{"formula": "Cu2ScTe3", "sg": "P21/m", "xc": "r2SCAN+rVV10", "cell volume per atom [Å³ per atom]": 25.4}
{"formula": "CsGd2Ag3Se5", "sg": "Cmcm", "case": "155Gd Mössbauer spectrum", "xc": "r2SCAN+rVV10", "Gd IS (vs. SmPd3 source) [mm/s]": 0.56, "nuclear quadrupole coupling constant of gadolinium [mm/s]": -2.07, "principal component of the electric field gradient at the gadolinium site [×10²¹ V/m²]": -4.69, "electric field gradient asymmetry η at the gadolinium nucleus": 0.94}
{"formula": "AcSeF", "sg": "P63/mmc, no. 194", "xc": "r2SCAN meta-GGA", "bulk modulus B_0 [GPa]": 78}
{"formula": "RbAgI4", "sg": "C2/m", "xc": "r2SCAN+rVV10", "effective mass of electrons [m_e]": 0.54}